Calculated properties

We ran ωB97M-V/SMD//B3LYP-D4 on the CH<sub>3</sub>C(O)OOH + SiF(OH)<sub>2</sub>(CH<sub>2</sub>SiH<sub>3</sub>) reaction yielding CH<sub>3</sub>COOH + SiF(OH)<sub>2</sub>(OCH<sub>2</sub>SiH<sub>3</sub>) in water (1 molar in pure water, molecules treated as undissociated, explicit solvent omitted) (remark: checked against only a few measurements) and found that its Gibbs energy of reaction at 25 °C is -302.4 kJ/mol and its electronic energy of reaction is -311.7 kJ/mol. We ran ωB97M-V/C-PCM//B3LYP-D4 on the solution-phase reaction H2O2 + Ge(OH)3(NHGeH3) → Ge(OH)3(OOH) + GeH3(NH2) (solvent: water) (1 M undissociated species in pure water, implicit solvent only) (remark: checked against only a few measurements) and found that its Gibbs energy of reaction at 25 °C is 3.4 kJ/mol. When the aqueous reaction HOCl + H16OSi10 (SMILES O[SiH]1[SiH]2[SiH2][SiH]3[SiH2][SiH]([SiH2]2)[SiH2][SiH]1[SiH2]3) → HCl + H16O2Si10 (SMILES O[SiH]1O[SiH]2[SiH2][SiH]3[SiH2][SiH]([SiH2]2)[SiH2][SiH]1[SiH2]3) (1 molar in pure water, molecules treated as undissociated, explicit solvent omitted) is calculated with PBE0-D3(BJ)/SMD//B3LYP-D4 (remark: checked against only a few measurements), the Gibbs energy of reaction at 25 °C is -388.7 kJ/mol. When the aqueous substitution reaction between CH<sub>3</sub>COOH and Ti(OH)<sub>3</sub>(OTi(OH)<sub>3</sub>) yielding Ti(OH)<sub>3</sub>(OC(O)(CH<sub>3</sub>)) and Ti(OH)<sub>4</sub> (1 molar in pure water, molecules treated as undissociated, explicit solvent omitted) is calculated with ωB97M-V/SMD//B3LYP-D4 (remark: checked against only a few measurements), the Gibbs energy of reaction at 25 °C is 20.6 kJ/mol and the electronic energy of reaction is 34.8 kJ/mol. We ran PBE0-D3(BJ)/SMD//B3LYP-D4 on the conversion of H<sub>3</sub>PO<sub>4</sub> and Cd(OH)(SeH)(H<sub>2</sub>O)<sub>2</sub> to P(O)(OH)<sub>2</sub>(OCd(OH)(H<sub>2</sub>O)<sub>2</sub>) and SeH<sub>2</sub> in aqueous medium (1 molar in pure water, molecules treated as undissociated, explicit solvent omitted) (remark: checked against only a few measurements) and found that its Gibbs energy of reaction at 25 °C is 13.6 kJ/mol. We ran ωB97M-V/C-PCM//B3LYP-D4 on the SiF<sub>3</sub>(SiF<sub>3</sub>) + H<sub>2</sub>O reaction yielding SiHF<sub>3</sub> + SiF<sub>3</sub>(OH) in water (1 molar in pure water, molecules treated as undissociated, explicit solvent omitted) (remark: checked against only a few measurements) and found that its Gibbs energy of reaction at 25 °C is -159.3 kJ/mol. When the aqueous reaction CH3C(O)OOH + H10Si5 (SMILES [SiH2]1[SiH2][SiH2][SiH2][SiH2]1) → CH3COOH + H10OSi5 (SMILES O1[SiH2][SiH2][SiH2][SiH2][SiH2]1) (1 molar in pure water, molecules treated as undissociated, explicit solvent omitted) is calculated with PBE0-D3(BJ)/SMD//B3LYP-D4 (remark: checked against only a few measurements), the Gibbs energy of reaction at 25 °C is -462.3 kJ/mol. When the aqueous reaction HF + Si(OH)2(CF3)(OSiH3) → SiH3(OH) + SiF(OH)2(CF3) (undissociated molecules at 1 mol/L in pure water, no explicit solvent) is calculated with DLPNO-CCSD(T)/CBS//B3LYP-D4 plus ωB97M-V/SMD solvation (remark: checked against only a few measurements; the continuum hydrates HF too weakly), the Gibbs energy of reaction at 25 °C is -18.1 kJ/mol. We ran PBE0-D3(BJ)/SMD//B3LYP-D4 on the aqueous reaction H2O + H16GeO2Si9 (SMILES O[Si]1(O)[SiH]2[SiH2][SiH]3[SiH2][SiH]([SiH2]2)[SiH2][GeH]1[SiH2]3) → H18GeO3Si9 (SMILES O[Si](O)(O)[SiH]1[SiH2][SiH]2[SiH2][GeH2][SiH2][SiH]([SiH2]2)[SiH2]1) (1 molar in pure water, molecules treated as undissociated, explicit solvent omitted) (remark: checked against only a few measurements) and found that its Gibbs energy of reaction at 25 °C is -42.5 kJ/mol. When the H<sub>2</sub>O<sub>2</sub> + Ge(GeH<sub>3</sub>)<sub>2</sub>(OGeH<sub>3</sub>)<sub>2</sub> reaction yielding H<sub>2</sub>O + Ge(GeH<sub>3</sub>)(OGeH<sub>3</sub>)<sub>3</sub> in water (1 molar in pure water, molecules treated as undissociated, explicit solvent omitted) is calculated with r2SCAN-D4/SMD//B3LYP-D4 (remark: checked against only a few measurements), the Gibbs energy of reaction at 25 °C is -371.4 kJ/mol. We ran PBE0-D3(BJ)/SMD//B3LYP-D4 on the aqueous reaction H14N6Si4 (SMILES N[Si]1(N)N[SiH2]N[SiH2]N[SiH2]N1) + H3PO4 → Si(NH2)2(OP(O)(OH)2)(NHSiH2NHSiH2NHSiH2NH2) (1 molar in pure water, molecules treated as undissociated, explicit solvent omitted) (remark: checked against only a few measurements) and found that its Gibbs energy of reaction at 25 °C is -65.7 kJ/mol. When H<sub>2</sub>O<sub>2</sub> + Sc(OH)<sub>2</sub>(OScF<sub>2</sub>(H<sub>2</sub>O))(H<sub>2</sub>O) = ScF<sub>2</sub>(OOH)(H<sub>2</sub>O) + Sc(OH)<sub>3</sub>(H<sub>2</sub>O) (aqueous, left to right) (1 molar in pure water, molecules treated as undissociated, explicit solvent omitted) is calculated with LC-ωPBE-D3(BJ)/SMD//B3LYP-D4 (remark: checked against only a few measurements), the Gibbs energy of reaction at 25 °C is 27.8 kJ/mol. When the aqueous reaction H2O2 + AlCl2(PH2)(H2O) → H2O + AlCl2(OPH2)(H2O) (undissociated molecules at 1 mol/L in pure water, no explicit solvent) is calculated with ωB97M-V/SMD//B3LYP-D4 (remark: checked against only a few measurements), the Gibbs energy of reaction at 25 °C is -407.2 kJ/mol and the electronic energy of reaction is -421.2 kJ/mol. When the Cl<sub>2</sub> + SiH(OSiH<sub>3</sub>)<sub>3</sub> reaction yielding HCl + SiCl(OSiH<sub>3</sub>)<sub>3</sub> in water (1 molar in pure water, molecules treated as undissociated, explicit solvent omitted) is calculated with r2SCAN-D4/SMD//B3LYP-D4 (remark: checked against only a few measurements), the Gibbs energy of reaction at 25 °C is -290.5 kJ/mol. We ran ωB97M-V/SMD//B3LYP-D4 on the S(O)<sub>2</sub>(OH)(OOH) + GeH(OH)(SiH<sub>3</sub>)<sub>2</sub> reaction yielding H<sub>2</sub>SO<sub>4</sub> + GeH(OH)(SiH<sub>3</sub>)(OSiH<sub>3</sub>) in water (1 molar in pure water, molecules treated as undissociated, explicit solvent omitted) (remark: checked against only a few measurements) and found that its Gibbs energy of reaction at 25 °C is -469.3 kJ/mol and its electronic energy of reaction is -474.3 kJ/mol. When the process H<sub>2</sub>O<sub>2</sub> + In(NH<sub>2</sub>)<sub>2</sub>(NH<sub>3</sub>)(NHIn(NH<sub>2</sub>)<sub>2</sub>(NH<sub>3</sub>)) → In(NH<sub>2</sub>)<sub>2</sub>(NH<sub>3</sub>)(OOH) + In(NH<sub>2</sub>)<sub>3</sub>(NH<sub>3</sub>) in the aqueous phase (1 molar in pure water, molecules treated as undissociated, explicit solvent omitted) is calculated with DLPNO-CCSD(T)/CBS//B3LYP-D4 plus ωB97M-V/SMD solvation (remark: checked against only a few measurements), the Gibbs energy of reaction at 25 °C is -23.3 kJ/mol.